Formula & System & Functional & Remark & Change in work function on coating [eV] \\
\hline
(111) face of bare aluminum & ordered monolayer of the thiol C4H10S (R-SH → RS* + ½ H2, R = butyl), 3.63 molecules per nm², 1 per cell & optB88-vdW on rev-vdW-DF2 geometries & this kind of calculation missed its lab check; such changes were mostly too negative; noisy by about 0.05 eV; a thicker slab binds a little more weakly & -0.80 \\